Computed values

DFT-r2SCAN run on orthorhombic HoNaGeO4(010) surface (space group Pnma), terminated by a half-occupied layer of Na over O, from the bulk band edges (remark: 4f levels left out) finished: VBM depth below vacuum = 6.52 eV
DFT-HSE06 run on tetragonal Al2AuCuTe4(102) surface (space group I-4), terminated by CuAuAl2Te3 over Te, from the bulk band edges finished: VBM depth below vacuum = 5.55 eV
DFT-HSE06 run on Y3GaO6 (space group Cmc21), (110) surface, ending in O over Y, from the bulk band edges finished: VBM depth below vacuum = 6.26 eV
DFT-HSE06 run on tetragonal GaInCu2S4(101) surface (space group I-4), terminated by S over Ga, from the bulk band edges finished: VBM depth below vacuum = 6.02 eV
DFT-HSE06 run on In2TiO5 (space group Pnma), (001) surface, ending in O over O and Ti, from the bulk band edges finished: VBM depth below vacuum = 8.52 eV
r²SCAN+rVV10 run on orthorhombic ZnBa2Se3(001) surface (space group Pnma), terminated by Ba over Se, from the bulk band edges finished: VBM depth below vacuum = 4.28 eV
DFT-r2SCAN run on ZnBeGe2N4 (space group I-4), (110) surface, ending in N over BeGe, from the bulk band edges finished: VBM depth below vacuum = 6.62 eV
DFT-r2SCAN run on monoclinic Al2GaBiO6(110) surface (space group C2/c), terminated by O over Bi, from the bulk band edges finished: VBM depth below vacuum = 6.24 eV
DFT-r2SCAN run on monoclinic Be2ZnSe3(101) surface (space group Cc), terminated by Se over ZnBe2Se, from the bulk band edges finished: VBM depth below vacuum = 6.02 eV
r²SCAN+rVV10 run on SrCd2Sb2 (space group P-3m1), (10-11) surface, ending in Cd over Sb, from the bulk band edges finished: VBM depth below vacuum = 3.88 eV
DFT-HSE06 run on monoclinic silver carbonate(11-1) surface (space group P21/m), terminated by Ag over 2 O, from the bulk band edges finished: VBM depth below vacuum = 5.93 eV
DFT-HSE06 run on monoclinic ZnFe2As2O10H2(010) surface (space group P21/c), terminated by OH (out of FeAsO3H) over O, FeAsO2 (out of FeAsO3H), O, Zn, O and FeAsO3H, from the bulk band edges finished: VBM depth below vacuum = 11.13 eV
DFT-HSE06 run on monoclinic SnSiS3(110) surface (space group P21/c), terminated by Sn over 3 S, from the bulk band edges finished: VBM depth below vacuum = 6.02 eV
DFT-r2SCAN run on paraelectric barium aluminate(10-10) surface, terminated by Ba2O2 over Al2O, from the bulk band edges finished: VBM depth below vacuum = 5.10 eV
DFT-HSE06 run on ZnMoTeO6 (space group P21212), (013) surface, ending in half a plane of O over half a plane of Te, O (out of ZnO2), half a plane of O, Mo, O, O, half a plane of O, ZnO (out of ZnO2), half a plane of Te, ZnO2, half a plane of O and Mo, from the bulk band edges finished: VBM depth below vacuum = 7.60 eV
DFT-HSE06 run on botallackite (copper oxychloride), (001) surface plane, terminated by Cl over H, from the bulk band edges finished: VBM depth below vacuum = 6.86 eV